DFT results

(-111)-oriented monoclinic ZrO2 after surface hydroxylation (4.5 × 10¹⁴ OH/cm² in bridging sites), surface Zr atom (bonded to 6 O; 1.8 Å below the adsorbate-free surface's top heavy atom) beside reacted Hf(NEt2)4 (turned into C16H41HfN4 (with H from the slab, on O)), surface concentration Γ = 0.56 nm⁻² / HSE06 ΔSCF on r²SCAN+rVV10 geometries (remark: its lab check passed, but had no case like this; other products may be lower; less sure for a transition metal in a compound) / core-level Zr 3d5/2 binding-energy shift (relative to the substrate's own line) 0.09 eV